* fifth intermediate in the aqueous cleavage of the Si-N bond of Si(NH2)F2-N(SiH3)2 (a cluster model of silicon nitride) by HO2⁻ (keeping its O-O bond), 3 further explicit waters, etchant at 1 mol/L, associative path; at this point: adduct: B3LYP-D4/C-PCM internuclear distance of the scissile Si–N bond to the leaving group 2.045 Å